compound	system	theory	remark	+1/0 transition level above the VBM of bixbyite In2O3 [eV]
substitutional N at the O site with added H near the interface between amorphous Al2O3 and bixbyite In2O3(001)	0.1 Å away from interface 1, within the bixbyite In2O3	HSE06 hybrid DFT	one site in one model; a metastable level; the passivant doesn't stay bonded at the defect; this method missed its lab check	0.72